DFT results

With r2SCAN on an unrelaxed geometry taken from a crystal, we obtain for gaseous Fe(C8H7F3NOS)2(OtBu) (C8H7F3NOS has SMILES Cc1nc(C=C([O-])C(F)(F)F)sc1C) (from the crystal with space group P-1, 2 formula units per primitive cell) an energy of the S = 3/2 state relative to the S = 5/2 state of 99 kJ/mol and an energy of the S = 1/2 state relative to the S = 5/2 state of 139 kJ/mol.